Compound; Space group; Case; Method; Remark; Result; observed
K2NaIrH6; No. 225; biaxially strained by +1.6% in the (110) plane; PBEsol; -; "E(ε) − E(0) 1.362 meV/atom; average in-plane stress (tensile positive) 1.039 GPa"; -
ZnCdSn2O6; No. 146; -; MACE-MPA-0 (machine-learned potential); -; average volume per atom 12.3 Å3/atom; -
Ga4In; No. 12; -; PBEsol; -; enthalpy of formation 0.04 eV per atom; -
CaWO4; No. 88; -; HSE06+BSE; -; "binding energy E_b of the lowest-energy direct exciton 1.420 eV; spectral position of the lowest-energy bright exciton 4.596 eV; n_BSE(589 nm) 2.049"; refractive index 1.92 (scheelite, at 589 nm, mean index)
Ti6AlSn; No. 123; -; PBEsol; -; enthalpy of formation -0.30 eV per atom; -
Sc2YAl2N5; No. 160; -; HISS; without LO-TO splitting; maximum zone-center phonon frequency (no LO-TO splitting) 770 1/cm; -
Ag2InAlO4; No. 164; in the Ag2InGaO4 lattice; r²SCANh; -; calculated lowest direct bandgap 2.746 eV; -
ScZr3O; No. 221; -; MACE-MPA-0 (machine-learned potential); -; lowest q = 0 optical phonon frequency ν_opt (minus sign if imaginary) 82.35 1/cm; -